V5Tl [Cmmm, No. 65] / PET-MAD-S 1.6 (machine-learned potential) (remark: without LO-TO splitting) / top optical phonon 292 cm-1